{"compound": "NaCl", "space_group": "F-43m", "method": "DFT (PBE)", "formation enthalpy [eV per atom]": -1.78, "experiment": "NaCl (phase not stated): formation enthalpy = -411.2 kJ/mol (standard enthalpy)"}
{"compound": "MgMnSe2", "space_group": "I-42d", "method": "DFT-LDA", "mean atomic volume [Å3/atom]": 23.6}
{"compound": "ZrNi4Al8", "space_group": "R-3m", "method": "r2SCAN meta-GGA", "volumetric mass density [g/cm^3]": 4.47, "decomposition energy (negative if stable) [meV atom⁻¹]": 159, "E_coh [eV per atom]": 4.55, "D(EF) [per eV per atom]": 0.44}
{"compound": "CsPb2InO6", "space_group": "Cmcm", "method": "r²SCAN+rVV10", "volumetric mass density [g/cm^3]": 6.20, "decomposition energy (negative if stable) [meV atom⁻¹]": 28, "E_coh [eV per atom]": 4.03}
{"compound": "Be7P2Se4", "space_group": "P-4m2", "method": "diffusion Monte Carlo on cohesion (with LDA's fixed nodes)", "E_coh (DMC) [eV per atom]": 3.84}
{"compound": "Y2Ni2In", "space_group": "Cmmm", "method": "DFT (PBE)", "volumetric mass density [g/cm^3]": 6.58, "decomposition energy (negative if stable) [meV atom⁻¹]": -43, "E_coh [eV per atom]": 4.58, "D(EF) [per eV per atom]": 0.59}
{"compound": "Li2ZnB2O5", "space_group": "P1", "method": "HSE06 hybrid DFT", "calculated band-gap energy [eV]": 6.04}
{"compound": "Li2WO4(IV)", "method": "DFT (PBE)", "calculated smallest valence-to-conduction band separation at the same k-point [eV]": 3.97}
{"compound": "ScMoB4", "space_group": "Cmcm", "method": "r2SCAN meta-GGA", "mean atomic volume [Å3/atom]": 9.1}
{"compound": "EuCu2Al2", "space_group": "I4/mmm", "method": "r2SCAN meta-GGA", "maximum local moment m_max [μB]": 6.73, "magnetic polarization J [T]": 0.00, "absolute spin polarisation at the Fermi level [%]": 0.0, "lowest energy among non-FM spin configurations, referenced to FM [meV per magnetic atom]": -15}
{"compound": "CN2S2Br2", "space_group": "P21/m", "method": "r²SCAN+D4", "formation enthalpy [eV per atom]": 0.23}
{"compound": "KBi2CuS4", "space_group": "Cmc21", "method": "DFT (PBE)", "formation enthalpy [eV per atom]": -0.56}